Calculated properties

Within DFT-r2SCAN, Tb2Co3Ge5 in Ibam is found to have an avg. Bader vol. (Tb) of 16.2 Å^3, an avg. Bader vol. (Co) of 13.8 Å^3 and an avg. Bader vol. (Ge) of 17.5 Å^3. Within DFT-r2SCAN, LaMg5Cu2 in Immm is found to have a Cu NQCC (absolute value) of 2.26 MHz and a highest Cu NQR frequency of 1.13 MHz. Within r2SCAN shifted to the HSE06 gap, ordered Sn0.5Ge0.5F3 in C2/m is found to have a n(589 nm) at 27° from c of 1.67, a refractive index for 589 nm light polarised parallel to the b-axis of 1.69 and a refractive index n at 46° from [100] (λ = 589 nm) of 1.71. Rh2TaIn in Pmmm was studied in DFT-r2SCAN, where its imaginary part of the interband dielectric function at 3 eV equals 15 and its imaginary part of the interband dielectric function at 5 eV equals 14. Within r2SCAN shifted to the HSE06 gap + SOC, BiAsN in Cm is found to have a computed absorption onset relative to the band gap of 0.19 eV, an E_onset (direct absorption, α = 10/μm) of 1.37 eV, an α_dir(589 nm) of 19 per μm and a limiting efficiency of a 0.5-micrometre-thick solar cell based on the direct absorption spectrum of 14.5 %. Within DFT-r2SCAN, HfPd2Zn3 in P4mm is found to have an average Bader charge of Hf of 1.41 e, an average Bader charge of Pd of -0.85 e and an average Bader charge of Zn of 0.09 e. USnBr6 in P-1 was studied in r2SCAN+rVV10, where its B0 equals 10 GPa. Yb7Au3 in P6_3mc was studied in DFT-r2SCAN, where its 5d orbital population per Yb atom (occupied states) equals 1.6, its EF-referenced center of mass of the occupied Yb 5d partial DOS equals -2.28 eV, its 4f orbital population per Yb atom (occupied states) equals 13.8, its EF-referenced center of mass of the occupied Yb 4f partial DOS equals -0.37 eV, its 5d orbital population per Au atom (occupied states) equals 9.5 and its EF-referenced center of mass of the occupied Au 5d partial DOS equals -5.26 eV.